- Fe2Ni (space group I4/mmm, no. 139): PBE a-axis length 2.489 Å, cell length c 11.09 Å, mass density 8.239 g cm⁻³, mean distance to the closest neighbouring atom 2.489 Å, shortest Fe nearest-neighbour distance 2.489 Å, largest Fe–ligand distance in the first coordination shell 2.614 Å
- RuCoNi (space group C2/m), +1.5% uniaxial strain along [010]: MACE-MPA-0 (machine-learned potential) E_strain 2.036 meV/atom, applied uniaxial stress (σ > 0 for tension) 3.539 GPa
- silicon(IV) selenide (space group P6_222, no. 180): GLLB-SC electron effective mass m* 0.21 mₑ
- HfNbN2 (space group P-6m2, no. 187): PBE Debye characteristic temperature from elastic data 580.1 K
- SnPbSe2 (space group R-3m, no. 166), -2.4% (10-10) biaxial strain: PBE atomic volume 28.2 Å3/atom
- 1T-platinum(IV) selenide, +2% (0001) biaxial strain: PBE+D3(BJ) D(E) averaged from about 0.2 eV below to about 0.2 eV above E_F 0.247 states/eV per atom, E_strain 9.341 meV/atom, average in-plane normal stress (+ tensile, − compressive) 3.762 GPa
- Cu2Cr3GaO8 (space group R-3m, no. 166): PBE+U a-axis length 5.984 Å, cell length c 14.62 Å
- PbSb2O6-type calcium metaantimonate (space group P-31m, no. 162): PBEsol formation energy from the elements -2.01 eV atom⁻¹